DFT results

r²SCAN predicts that Hf6CoPt2 (space group Amm2) has a minimum Hf–Co interatomic distance of 2.50 angstrom and a minimum Hf–Pt interatomic distance of 2.74 angstrom.

r2SCAN+rVV10 predicts that C13H8Cu2N3O4 (space group Cc) has a minimum C–H interatomic distance of 1.08 angstrom, a minimum C–N interatomic distance of 1.17 angstrom, a minimum C–O interatomic distance of 1.24 angstrom, a dNN(C–C) of 1.38 angstrom, a minimum Cu–C interatomic distance of 1.82 angstrom and a minimum Cu–O interatomic distance of 1.95 angstrom.

r²SCAN gives K2Ni2HfSe4 (space group P-1) a dNN(Ni–Ni) of 2.37 angstrom, a minimum Ni–Se interatomic distance of 2.37 angstrom, a minimum Hf–Se interatomic distance of 2.68 angstrom and a minimum K–Se interatomic distance of 3.23 angstrom.

r2SCAN+U predicts that CoVO4 (space group Cmcm) has a minimum V–O interatomic distance of 1.65 angstrom and a minimum Co–O interatomic distance of 1.88 angstrom.

r²SCAN gives MnCo2Zn2 (space group R-3m) a dNN(Co–Co) of 2.42 angstrom, a minimum Co–Zn interatomic distance of 2.46 angstrom and a minimum Mn–Co interatomic distance of 2.53 angstrom.

r²SCAN gives YCu2Sn (space group P63/mmc) a dNN(Cu–Cu) of 2.66 angstrom, a minimum Cu–Sn interatomic distance of 2.69 angstrom and a minimum Y–Cu interatomic distance of 2.88 angstrom.

r2SCAN+U predicts that Rb3PuCl6 (space group P21/c) has a minimum Pu–Cl interatomic distance of 2.72 angstrom and a minimum Rb–Cl interatomic distance of 3.19 angstrom.

r²SCAN gives Sc2Ni3PtGa2 (space group P3m1) a minimum Ni–Ga interatomic distance of 2.45 angstrom, a minimum Pt–Ga interatomic distance of 2.54 angstrom and a minimum Sc–Ni interatomic distance of 2.60 angstrom.

r²SCAN predicts that Nb6V2W (space group P-1) has a minimum Nb–V interatomic distance of 2.72 angstrom, a minimum Nb–W interatomic distance of 2.77 angstrom and a dNN(Nb–Nb) of 2.78 angstrom.

r²SCAN gives CaLa4Al2 (space group R-3m) a minimum La–Al interatomic distance of 3.14 angstrom and a minimum Ca–La interatomic distance of 3.56 angstrom.

r2SCAN+U predicts that Rb2CaPu3O12 (space group P-1) has a minimum Pu–O interatomic distance of 1.78 angstrom, a minimum Ca–O interatomic distance of 2.30 angstrom and a minimum Rb–O interatomic distance of 2.95 angstrom.

r2SCAN+rVV10 predicts that ZrBi4 (space group I-42m) has a minimum Zr–Bi interatomic distance of 3.02 angstrom.

r²SCAN gives La2Pt4Ge3Si (space group P-4m2) a minimum Pt–Ge interatomic distance of 2.48 angstrom, a minimum Pt–Si interatomic distance of 2.48 angstrom and a minimum La–Ge interatomic distance of 3.27 angstrom.

r2SCAN+rVV10 gives Cs2ZnI2Br2 (space group Ama2) a minimum Zn–Br interatomic distance of 2.41 angstrom, a minimum Zn–I interatomic distance of 2.61 angstrom and a minimum Cs–Br interatomic distance of 3.47 angstrom.

r2SCAN+rVV10 predicts that LuBr3 (space group C2/m) has a minimum Lu–Br interatomic distance of 2.74 angstrom.

r2SCAN+rVV10 gives C8H20N2O4 (space group P-1) a minimum H–O interatomic distance of 0.97 angstrom, a minimum H–N interatomic distance of 1.03 angstrom, a minimum C–H interatomic distance of 1.09 angstrom and a minimum C–O interatomic distance of 1.24 angstrom.